Computed values

At the r²SCAN+U shifted to the HSE06 gap level, orthorhombic RbCdVF6 in Imma shows a refractive index at long wavelengths of 1.51, an electronic permittivity of 2.27, a refractive index at 589 nm of 1.52, a birefringence at long wavelengths of 0.043, a birefringence at 589 nm of 0.045 and a Abbe number of 61.
At the r²SCAN+U shifted to the HSE06 gap level, orthorhombic Ni2CoO2(BO3) in Pbam shows a refractive index at long wavelengths of 2.14, an electronic permittivity of 4.59, a refractive index at 589 nm of 2.23, a birefringence at long wavelengths of 0.111, a birefringence at 589 nm of 0.153 and a Abbe number of 16.
At the r²SCAN+U shifted to the HSE06 gap level, cubic Sr2NiMoO6 shows a refractive index at long wavelengths of 2.26, an electronic permittivity of 5.09, a refractive index at 589 nm of 2.36, a Abbe number of 16, an onset of direct absorption at 1 per μm of 3.75 eV and a theoretical onset above band gap of 0.15 eV.
At the r²SCAN shifted to the HSE06 gap+SOC level, monoclinic PbInBr3 in P21/m shows a refractive index at long wavelengths of 2.34, an electronic permittivity of 5.46, a refractive index at 589 nm of 2.59, a birefringence at long wavelengths of 0.098, a birefringence at 589 nm of 0.137 and an onset of direct absorption at 1 per μm of 2.41 eV.
At the r²SCAN+rVV10 shifted to the HSE06 gap level, BaAlBrCl4 in C2/m shows a refractive index at long wavelengths of 1.64, an electronic permittivity of 2.68, a refractive index at 589 nm of 1.66, a birefringence at long wavelengths of 0.062, a birefringence at 589 nm of 0.068 and a Abbe number of 40.
According to r²SCAN+rVV10 shifted to the HSE06 gap, triclinic C10H16CaCuO10 in P-1 has a refractive index at long wavelengths of 1.59, an electronic permittivity of 2.53, a refractive index at 589 nm of 1.61, a birefringence at long wavelengths of 0.177, a birefringence at 589 nm of 0.193 and a Abbe number of 46.
At the r²SCAN+U shifted to the HSE06 gap level, orthorhombic SrNiF4 in Cmcm shows a refractive index at long wavelengths of 1.51, an electronic permittivity of 2.28, a refractive index at 589 nm of 1.52, a birefringence at long wavelengths of 0.020, a birefringence at 589 nm of 0.021 and a Abbe number of 73.
At the r²SCAN+rVV10 shifted to the HSE06 gap level, triclinic C12H20N2O6 in P-1 shows a refractive index at long wavelengths of 1.61, an electronic permittivity of 2.58, a refractive index at 589 nm of 1.62, a birefringence at long wavelengths of 0.180, a birefringence at 589 nm of 0.191 and a Abbe number of 58.
According to r²SCAN shifted to the HSE06 gap, Ho4Zr3O12 in P-1 has a refractive index at long wavelengths of 1.99, an electronic permittivity of 3.95, a refractive index at 589 nm of 2.02, a birefringence at long wavelengths of 0.044, a birefringence at 589 nm of 0.047 and a Abbe number of 44.
At the r²SCAN shifted to the HSE06 gap level, trigonal EuSnSbO6 in P312 shows a refractive index at long wavelengths of 1.87, an electronic permittivity of 3.49, a refractive index at 589 nm of 1.91, a birefringence at long wavelengths of 0.029, a birefringence at 589 nm of 0.031 and a Abbe number of 21.
According to r²SCAN+rVV10 shifted to the HSE06 gap, monoclinic YSe3 in C2 has a refractive index at long wavelengths of 2.74, an electronic permittivity of 7.48, a refractive index at 589 nm of 3.26, a birefringence at long wavelengths of 0.414, a birefringence at 589 nm of 0.537 and an onset of direct absorption at 1 per μm of 1.91 eV.
At the r²SCAN shifted to the HSE06 gap+SOC level, CsAu3S2 in P-3m1 shows a refractive index at long wavelengths of 2.46, an electronic permittivity of 6.06, a refractive index at 589 nm of 2.70, a birefringence at long wavelengths of 0.256, a birefringence at 589 nm of 0.393 and an onset of direct absorption at 1 per μm of 2.46 eV.
At the r²SCAN shifted to the HSE06 gap level, Na2Cd3(P2O7)2 in P-1 shows a refractive index at long wavelengths of 1.66, an electronic permittivity of 2.76, a refractive index at 589 nm of 1.68, a birefringence at long wavelengths of 0.019, a birefringence at 589 nm of 0.020 and a Abbe number of 65.
According to r²SCAN shifted to the HSE06 gap, monoclinic Tl3DySc2S6 in C2/m has a refractive index at long wavelengths of 2.70, an electronic permittivity of 7.28, a refractive index at 589 nm of 2.94, a birefringence at long wavelengths of 0.111, a birefringence at 589 nm of 0.154 and an onset of direct absorption at 1 per μm of 2.78 eV.
At the r²SCAN+rVV10 shifted to the HSE06 gap level, KMgScS3 in P21/m shows a refractive index at long wavelengths of 2.11, an electronic permittivity of 4.46, a refractive index at 589 nm of 2.21, a birefringence at long wavelengths of 0.122, a birefringence at 589 nm of 0.154 and a Abbe number of 15.
According to r²SCAN+rVV10 shifted to the HSE06 gap, Tl2SnAs2O6 in P-3m1 has a refractive index at long wavelengths of 2.13, an electronic permittivity of 4.54, a refractive index at 589 nm of 2.21, a birefringence at long wavelengths of 0.106, a birefringence at 589 nm of 0.149 and a Abbe number of 19.
At the r²SCAN shifted to the HSE06 gap+SOC level, TlLaSnBr6 in P-31c shows a refractive index at long wavelengths of 2.01, an electronic permittivity of 4.02, a refractive index at 589 nm of 2.09, a birefringence at long wavelengths of 0.053, a birefringence at 589 nm of 0.062 and a Abbe number of 16.
At the r²SCAN shifted to the HSE06 gap level, orthorhombic NaLa4AuO8 in Cmmm shows a refractive index at long wavelengths of 2.05, an electronic permittivity of 4.21, a refractive index at 589 nm of 2.10, a birefringence at long wavelengths of 0.125, a birefringence at 589 nm of 0.139 and a Abbe number of 34.
At the r²SCAN+rVV10 shifted to the HSE06 gap level, tetragonal Cs4U(SCN)8 in P4/n shows a refractive index at long wavelengths of 1.75, an electronic permittivity of 3.08, a refractive index at 589 nm of 1.80, a birefringence at long wavelengths of 0.029, a birefringence at 589 nm of 0.031 and a Abbe number of 20.
At the r²SCAN shifted to the HSE06 gap level, CuReF6 in P-1 shows a refractive index at long wavelengths of 2.07, an electronic permittivity of 4.30, a refractive index at 589 nm of 3.07, a birefringence at long wavelengths of 0.720, a birefringence at 589 nm of 2.257 and an onset of direct absorption at 1 per μm of 2.21 eV.
At the r²SCAN+rVV10 shifted to the HSE06 gap level, tetragonal Tl2CdSnTe4 in I-42m shows a refractive index at long wavelengths of 3.42, an electronic permittivity of 11.7, a refractive index at 589 nm of 4.32, a birefringence at long wavelengths of 0.162, a birefringence at 589 nm of 1.011 and an onset of direct absorption at 1 per μm of 1.40 eV.
According to r²SCAN shifted to the HSE06 gap, tetragonal AcBeGaO4 in I-4 has a refractive index at long wavelengths of 1.80, an electronic permittivity of 3.23, a refractive index at 589 nm of 1.82, a birefringence at long wavelengths of 0.012, a birefringence at 589 nm of 0.012 and a Abbe number of 52.
According to r²SCAN+rVV10 shifted to the HSE06 gap, trigonal ordered RbGdTe1.5S0.5 in P3m1 has a refractive index at long wavelengths of 2.46, an electronic permittivity of 6.04, a refractive index at 589 nm of 2.79, a birefringence at long wavelengths of 0.148, a birefringence at 589 nm of 0.332 and an onset of direct absorption at 1 per μm of 2.38 eV.
At the r²SCAN+rVV10 shifted to the HSE06 gap level, Rb2NaScCl6 in Fm-3m shows a refractive index at long wavelengths of 1.68, an electronic permittivity of 2.81, a refractive index at 589 nm of 1.70, a Abbe number of 38, an onset of direct absorption at 1 per μm of 5.66 eV and a theoretical onset above band gap of 0.12 eV.
According to r²SCAN+rVV10 shifted to the HSE06 gap, orthorhombic Bi2SnSe4 in Cmcm has a refractive index at long wavelengths of 4.32, an electronic permittivity of 18.6, a refractive index at 589 nm of 5.70, a birefringence at long wavelengths of 0.744, a birefringence at 589 nm of 1.285 and an onset of direct absorption at 1 per μm of 1.42 eV.
At the r²SCAN+rVV10 shifted to the HSE06 gap level, monoclinic Gd(OH)2I in P21/m shows a refractive index at long wavelengths of 2.03, an electronic permittivity of 4.13, a refractive index at 589 nm of 2.08, a birefringence at long wavelengths of 0.092, a birefringence at 589 nm of 0.098 and a Abbe number of 29.
At the r²SCAN shifted to the HSE06 gap level, monoclinic NaCaSiO3(OH) in P21 shows a refractive index at long wavelengths of 1.60, an electronic permittivity of 2.56, a refractive index at 589 nm of 1.61, a birefringence at long wavelengths of 0.039, a birefringence at 589 nm of 0.040 and a Abbe number of 66.
At the r²SCAN+rVV10 shifted to the HSE06 gap level, orthorhombic Rb2Mn3Se4 in Ibam shows a refractive index at long wavelengths of 2.18, an electronic permittivity of 4.74, a refractive index at 589 nm of 2.29, a birefringence at long wavelengths of 0.063, a birefringence at 589 nm of 0.078 and a Abbe number of 14.
At the r²SCAN+rVV10 shifted to the HSE06 gap level, monoclinic CsSr2YBr8 in P2/m shows a refractive index at long wavelengths of 1.74, an electronic permittivity of 3.02, a refractive index at 589 nm of 1.77, a birefringence at long wavelengths of 0.033, a birefringence at 589 nm of 0.035 and a Abbe number of 31.
According to r²SCAN shifted to the HSE06 gap, monoclinic Mg2O(SO4) in C2/m has a refractive index at long wavelengths of 1.55, an electronic permittivity of 2.40, a refractive index at 589 nm of 1.56, a birefringence at long wavelengths of 0.008, a birefringence at 589 nm of 0.009 and a Abbe number of 77.
At the r²SCAN shifted to the HSE06 gap level, Li3CeNp2Se6 in C2/m shows a refractive index at long wavelengths of 2.52, an electronic permittivity of 6.37, a refractive index at 589 nm of 3.11, a birefringence at long wavelengths of 0.316, a birefringence at 589 nm of 1.057 and an onset of direct absorption at 1 per μm of 2.03 eV.
At the r²SCAN+rVV10 shifted to the HSE06 gap level, monoclinic PbLa2Cl8 in C2/m shows a refractive index at long wavelengths of 2.02, an electronic permittivity of 4.07, a refractive index at 589 nm of 2.07, a birefringence at long wavelengths of 0.073, a birefringence at 589 nm of 0.078 and a Abbe number of 28.